Calculated properties

## amorphous WO<sub>3</sub> with 4.1 OH/nm² (model of the native oxide on W), reaction O-H* + MoO2Br2 → O-MoOBr2(OH)*, 1.46 nm² cell
optB88-vdW//r2SCAN+rVV10 results
remark: r2SCAN+rVV10 missed its lab check on barriers; a lower path may exist; one patch of a glass that a learned potential made
activation barrier (from the adsorbed state): 0.67 eV
transition-state energy (relative to the separated reactants): -0.16 eV

## 4H-SiC (P6<sub>3</sub>mc), defect pair of an oxygen-for-carbon substitution and an oxygen-for-carbon substitution (OC–OC), 4H polytype, charge -1, spin 1/2, on the hexagonal site of C and the hexagonal site of C, about C1 symmetry, nucleus: Si with 1 O at 1.86 Å and 3 C at 1.92 to 1.94 Å, with the most spin
HSE results
remark: the isotropic part lacks core polarization
principal ²⁹Si hyperfine value (smallest in size): -238 MHz
principal ²⁹Si hyperfine value (middle in size): -241 MHz
principal ²⁹Si hyperfine value (largest in size): -313 MHz

## a free-standing (11-20) film of 10 cation layers cut from wurtzite (P63mc) ZnO, with 2 H2O taken up on each face per 29 Å² cell
r2SCAN+rVV10 results
remark: this method missed its lab check
surface energy (mean of both faces, relative to the crystal and free H2O at 0 K): -0.19 J/m²
energy change from the bare film (per H2O taken up, negative if favorable): -1.397 eV

## Li⁻ production from gas-phase LiBr by electron attachment with Br atom loss
ωB97M-V//ωB97X-D3(BJ) results
remark: not checked against measurements
thermochemical threshold energy at 0 K: 3.71 eV

## In-substituted bare GaN(10-10) (single In, nearest same-type top-layer site not bonded to the reaction site), reaction NH3(g) → NH2* + H* (dissociative adsorption; NH2 goes to the Ga atom and H to the N atom) at two bonded surface atoms (bare Ga and bare N), 1.32 nm² cell
r2SCAN+rVV10 results
remark: not checked against measurements
reaction energy (from the separated reactants to the product): -2.62 eV

## Ga1 In1 O4 Zn1 (P2/m), defect pair of antisite gallium on the zinc sublattice and antisite zinc on the gallium sublattice (GaZn–ZnGa), Ga and Zn ordered in rows, charge +1, spin 1/2, about C1 symmetry, nucleus: Ga with 5 O at 1.88 to 2.01 Å, 1.95 Å from the atom with the most spin
PBEsol on HSE06 geometries results
remark: the isotropic part lacks core polarization
isotropic ⁶⁹Ga hyperfine coupling a: -44.9 MHz
axial ⁶⁹Ga hyperfine coupling b (A∥ = a + 2b): -0.28 MHz

## polar Pca2₁ phase of HfO<sub>2</sub> with 3.12 cat.% In and 3.12 cat.% Ta, stress-free, one quasi-random Hf30InTaO64 cell, uniform polarization reversal with the polar and spacer layers swapping roles
r2SCAN+rVV10 results
remark: this method missed its lab check; real films switch at far lower fields
intrinsic coercive field from the path's steepest slope (forward): 15.7 MV/cm
intrinsic coercive field from the path's steepest slope (backward): 15.6 MV/cm

## a-In-Ga-O (cation ratio In:Ga = 1:1), O atom (of a hydroxyl; neighbours Ga at 2.04 Å (which has 5 O), In at 2.09 Å (6 O); H at 0.982 Å; 0.98 Å from the defect) at interstitial H (charge +1; as a hydroxyl; nearest metals In at 2.7 Å, Ga at 2.7 Å, In at 2.7 Å, Ga at 2.8 Å and In at 2.9 Å)
HSE06 on r2SCAN geometries results
remark: such values missed their lab check; a learned potential made the glass; includes a lasting rearrangement of the glass
quadrupole coupling C_Q of ¹⁷O: -5.52 MHz
field-gradient asymmetry η: 0.87

## normal-density amorphous SiO<sub>2</sub> generated by bond switching, one Kr atom, at one cell's bottleneck, in a ring of 10 Si and 10 O atoms, centred 2.59 Å from the nearest atom of the undisturbed glass, closest contact Kr to O 2.85 Å, at the transition state
r2SCAN+rVV10 results
remark: the glass is a bond-switching model
Bader charge of Kr: 0.02 e
largest displacement of an atom of the glass: 0.27 Å
strain energy of the glass: 0.27 eV

## SiCl<sub>2</sub>N(C(CH<sub>3</sub>)(NCH<sub>3</sub>))(CH<sub>3</sub>)* → Me-amd* + SiCl<sub>2</sub>* on the Si-terminated CoSi<sub>2</sub>(111) surface, Me-amd: N,N'-dimethylacetamidinate
RPBE//rev-vdW-DF2 results
activation barrier from the adsorbed reactant: 0.81 eV

## beta-Si<sub>3</sub>N<sub>4</sub>, iridium-for-silicon substitution (IrSi), net spin 1 μB at charge -2 and 0 μB at charge -3, in a metastable form at charge -2
HSE results
remark: the spin is unsure; such values missed their lab check
relaxation energy (charge -2, from the geometry of charge -3): 1.46 eV
relaxation energy (charge -3, from the geometry of charge -2): 1.05 eV

## β-Ga2O3 (C2/m), Te on O's site, on the O site with 3 Ga neighbours at a mean 1.91 Å, net spin 0 μB at charge +4 and 1 μB at charge +3
HSE results
remark: the same atoms are lower as another defect; one charge is never the lowest (negative U)
transition level above valence band (+4/+3): 1.94 eV
transition level below conduction band (+4/+3): 2.27 eV

## pair of neutral C and Re atoms in vacuum, lowest electronic state found, head-on collision, by centre-of-mass energy
scalar-relativistic CCSD(T) results
remark: not checked against measurements; lacks spin-orbit coupling, which matters here
distance of closest approach (at 1 eV): 1.322 Å
distance of closest approach (at 3 eV): 1.283 Å
distance of closest approach (at 10 eV): 1.188 Å
distance of closest approach (at 30 eV): 1.043 Å
distance of closest approach (at 100 eV): 0.840 Å

## Pd2 Sn1 Y1 (Fm-3m), r2SCAN structure
LAK + Boltzmann transport with a constant relaxation time results
remark: the same calculation in r2SCAN missed its lab check on Hall coefficients for a constant mean free path; the lattice has imaginary phonons at 295 K in one or more functionals
ordinary weak-field Hall coefficient at 295 K (negative if electron-like): 3.97 ×10⁻¹⁰ m³/C

## free-standing (110) film of 16 cation layers cut from zinc blende (F-43m) AlN, indexed on a 4.4 × 4.4 × 4.4 Å cell, bare
one-shot HSE06 on r2SCAN+rVV10 orbitals and geometries results
remark: not checked against measurements; the k-mesh can miss a band edge
electron affinity (from the bulk band edge, mean of both faces): 2.54 eV

## gaseous GeMe2(NH2), name: amidodimethylgermanium
ωB97M-V//ωB97X-D3(BJ) results
root-mean-square radius of the orbital emptied by vertical ionization: 1.9 Å

## the gas-phase dissociative ionization e⁻ + IrH(CO) → Ir(CO)⁺ + H + 2 e⁻
CCSD(T)//ωB97X-D3(BJ) results
remark: not checked against measurements; includes a large, rough spin-orbit shift
thermochemical threshold energy at 0 K: 11.49 eV

## bixbyite In<sub>2</sub>O<sub>3</sub> (Ia-3), copper-for-indium substitution (CuIn), on the In site with 6 O neighbours at a mean 2.18 Å, net spin 3 μB at charge +1 and 2 μB at charge 0
HSE results
remark: the spin is unsure; such energies were too low in their lab check
vertical emission energy if radiative (electron capture at charge +1): 1.26 eV

## interstitially incorporated Cu in amorphous La<sub>2</sub>Hf<sub>2</sub>O<sub>7</sub>, charge 0, mean over cells
HSE06 on r2SCAN geometries results
remark: not checked against measurements; a learned potential made the glass; charge or spin leaves the guest in some cells
barrier to migrate 10 Å from its lowest site: 1.53 eV

## gas-phase dissociative electron attachment e⁻ + Rh(allyl)2 → Rh(allyl)⁻ + allyl
B2GP-PLYP-D3(BJ)//ωB97X-D3(BJ) results
remark: not checked against measurements
thermochemical threshold energy at 0 K: 2.32 eV

## gaseous Co(NMe2)2⁺, quintet, cation of: bis(dimethylamido)cobalt
B2GP-PLYP-D3(BJ)//ωB97X-D3(BJ) results
remark: the triplet is spin-contaminated, so the true gap may differ much; a ground state's spin is unsure
electronic energy of the triplet relative to the quintet: 0.60 eV

## a-HfO<sub>2</sub> (6.7 OH/nm²), N atom (bonded to 2 C and Sn; one of 2 alike) of intact adsorbed Sn(NMe2)4, coverage 0.84 per nm²
HSE06 ΔSCF on r2SCAN+rVV10 geometries results
remark: its lab check passed, but had no case like this; one small patch, and a learned potential made the glass; at best metastable, as a reacted form is lower; a bond of the surface opens
core-level N 1s binding energy (from the vacuum level of the adsorbate-free surface, calibrated to one measured line): 402.61 eV

## isolated slab with 3 metal-atom layers built from bulk ferroelectric Pca21 ZrO<sub>2</sub> in the (111) orientation, polar axis c, with 1 × (F⁻ added on the positive face and O replaced by F on the negative face) per 46 Å² cell
one-shot HSE06 on r2SCAN+rVV10 orbitals and geometries results
remark: not checked against measurements; the k-mesh can miss a band edge
ionisation energy (polarization's positive face): 8.07 eV
ionisation energy (polarization's negative face): 7.75 eV
electron affinity (polarization's positive face): 2.63 eV
electron affinity (polarization's negative face): 2.31 eV
calculated band gap (counting any surface states): 5.44 eV

## zincblende SiGe, mercury-for-silicon substitution (HgSi), an ordered alloy, net spin 1 μB at charge -1 and 0 μB at charge -2
r²SCAN results
remark: the carrier changes its orbital on the way; less sure for a partly filled level; a real capture probably passes through an excited state; such barriers missed their lab check, and real ones can be far lower
classical capture barrier from the configuration-coordinate curves (electron capture at charge -1): 0.16 eV
Marcus capture barrier (electron capture at charge -1): 0.28 eV
Marcus capture barrier (hole capture at charge -2): 0.96 eV